When SrCuScTeSe2 (Cmcm) is calculated with r2SCAN+rVV10, the formation energy is -1.54 eV/atom. We ran r2SCAN on MgScNpO6 (P-31c, no. 163) and found that its formation energy is -3.00 eV/atom. We ran r2SCAN on Bi2ThO4Se (P4/mmm) and found that its formation energy is -2.19 eV/atom. We ran r2SCAN on FeNiAl5 (Amm2, no. 38) and found that its formation energy is -0.32 eV/atom. When La6InBi2Te3 (C2/m) is calculated with r2SCAN+rVV10, the formation energy is -1.45 eV/atom. We ran r2SCAN on Ni2Pt3Zn (P4/mmm, no. 123) and found that its formation energy is -0.28 eV/atom. When PuCm6O12 (R-3) is calculated with r2SCAN+U, the formation energy is -3.49 eV/atom. When Na3Sr2SbO6 (C2/m, no. 12) is calculated with r2SCAN, the formation energy is -2.20 eV/atom.